First-principles data

Compound  Method  Remark  Result
Ge(110) grown on AlAs(110)  r2SCAN+rVV10  -  W_sep 2.11 J m-2; closest atomic contact across the interface 2.47 Å; dipole at the interface 0.29 eV
interface between a-La0.8Ti0.2O1.6 and GaN  r2SCAN with hybrid band edges  a learned potential made the glass; this method failed a lab check: barrier for electrons  barrier height for electrons going from GaN to La0.8Ti0.2O1.6 1.835 eV
Ru(10-10)/single-layer phosphorene  r2SCAN+rVV10  the sheet didn't stay whole  unrelaxed interfacial cleavage energy 5.229 J m-2; interfacial spacing 1.492 Å; contact work function 4.861 eV; VL shift on addition of the two-dimensional layer -0.446 eV
P42/nmc Nb4O5(100) on Cmcm CrB(111)  r2SCAN+rVV10  -  W_sep 3.64 J m-2; minimum distance across the interface d_min 1.97 Å; contact potential across the interface -0.89 eV
In0.0625Al0.4375Ga0.5N/GaN heterojunction on a (0001) GaN substrate  HSE06 + SOC  this method failed a lab check: barrier for holes  barrier height for holes going from In0.0625Al0.4375Ga0.5N to GaN -0.286 eV
Sb on CdZnTe2(110)  r2SCAN with HSE06 band edges  this method failed a lab check: a barrier's change between two contacts on one III–V crystal; this method failed a lab check: a barrier's change between two nitrides or other such compounds on Si or Ge  n-type barrier height 0.91 eV; p-type barrier height 0.57 eV
NiSi2(111) grown on SrAgP(0001)  r2SCAN+rVV10  -  minimum distance across the interface d_min 2.27 Å; interfacial dipole energy 0.17 eV
In0.5Ga0.5P0.4375Sb0.5625/InAs heterojunction on a (110) InAs substrate  HSE06 + SOC  -  barrier height for electrons going from In0.5Ga0.5P0.4375Sb0.5625 to InAs -0.554 eV; barrier height for holes going from In0.5Ga0.5P0.4375Sb0.5625 to InAs 0.309 eV; computed E_g(In0.5Ga0.5P0.4375Sb0.5625) 0.545 eV; computed E_g(InAs) 0.300 eV
HfRh3 on GaSb(110)  r2SCAN with HSE06 band edges  this method failed its lab check  n-type barrier height 0.38 eV; p-type barrier height 0.15 eV
V/InAs(100)  r2SCAN with HSE06 band edges  this method failed a lab check: a barrier's change between two contacts on one III–V crystal; this method failed a lab check: a barrier's change between two nitrides or other such compounds on Si or Ge  n-type barrier height -0.38 eV; p-type barrier height 0.63 eV
NbB2(10-11) grown on ZnTe(110)  r2SCAN+rVV10  this method failed a lab check: work of separation  W_sep 0.95 J m-2
interface between a-Ge0.7Y0.3O1.85 and GaN  dielectric-dependent PBE0  a learned potential made the glass  computed forbidden gap width of the dielectric 6.070 eV
NbIr3(110) contact on Mg2Ge(110)  r2SCAN+rVV10 with HSE06 band edges  this method failed a lab check: a barrier's change between two metals on one substrate  n-type barrier height 0.28 eV; p-type barrier height 0.14 eV
Ga2AsP(001) [zincblende (100)]/ZnSiAs2(100) stack, coincidence cell 4  r2SCAN+rVV10  not checked against measurements  barrier height for holes going from Ga2AsP to ZnSiAs2 -0.08 eV; barrier height for electrons going from ZnSiAs2 to Ga2AsP -0.02 eV
crystalline TiN on amorphous HfSiO4 with 4.5 O/nm² between them  DFT-r2SCAN  a learned potential made the glass; this method failed its lab check  Φ_m,eff 5.279 eV
YF3(010)/AlP(110) stack  r2SCAN+rVV10 with HSE06 band edges  -  barrier height for holes going from YF3 to AlP -5.59 eV; barrier height for electrons going from AlP to YF3 2.46 eV